Formula & Symmetry & Case & Functional & Remark & Substitution energy E_sub [eV] \\
\hline
LaYNi2Ge4 & C2 & As substituting for Ge (site 1 of 4), 1 in 16 & r2SCAN & - & -0.3 \\
YGe2NbO8 & I-4m2, No. 119 & substitutional silicon impurity at the germanium site (site 1 of 2), 1 in 8 & HSE06 & doubtful: it includes the strain energy of another functional's geometry & -3.5 \\
Au4In7Bi & P-43m, No. 215 & substitutional cadmium impurity at the indium site (site 1 of 3), 1 in 14 & r2SCAN & - & 0.0 \\
eta-Ti4Ni2O & - & substitutional copper impurity at the nickel site, 1 in 8 & BEEF-vdW & doubtful: it includes the strain energy of another functional's geometry & 0.6 \\
In3Ga2AlSb6 & Pm, No. 6 & substitutional silicon impurity at the antimony site (next to 1 Ga and 3 In), 1 in 12 & r2SCAN & - & 1.1 \\
ordered InAs0.5Sb0.5 & P4/nmm, No. 129 & substitutional sulfur impurity at the arsenic site, 1 in 8 & HSE06 & - & -0.3 \\
wolframite InTaO4 & P2/c & Al substituting for In, 1 in 8 & MACE-MPA-0 (machine-learned potential) & - & -2.8 \\
Ca3V2O8 & C2/m, No. 12 & substitutional tin impurity at the calcium site (site 2 of 2), 1 in 12 & PBEsol & - & 4.5 \\
Sc5C & R-3m & O substituting for C, 1 in 4 & r2SCAN & - & -5.0 \\
CsGaS3 & P2_1/c, No. 14 & substitutional germanium impurity at the gallium site, 1 in 8 & MACE-MPA-0 (machine-learned potential) & - & 1.1 \\
TiCoSi & P-62m, No. 189 & substitutional cadmium impurity at the cobalt site, 1 in 9 & TM & doubtful: it includes the strain energy of another functional's geometry & 2.3 \\
wolframite-type ScNbO4 & P2/c, No. 13 & substitutional iridium impurity at the scandium site, 1 in 8 & HSE06 & doubtful: it includes the strain energy of another functional's geometry & 8.5 \\
InAlPAs & I2_12_12_1, No. 24 & substitutional cadmium impurity at the aluminum site, 1 in 8 & LDA & doubtful: it includes the strain energy of another functional's geometry & 1.8 \\
Mg6Pd2Zn & P-3m1 & Cd substituting for Mg (next to 3 Mg, 3 Pd and 1 Zn), 1 in 24 & r2SCAN & - & 0.1 \\
MgHg2Te3 & Imm2, No. 44 & substitutional beryllium impurity at the magnesium site, 1 in 5 & r2SCAN & - & 1.4 \\
InGaAl2O6 & R3m, No. 160 & substitutional germanium impurity at the gallium site, 1 in 4 & r²SCAN+rVV10 & - & 2.7 \\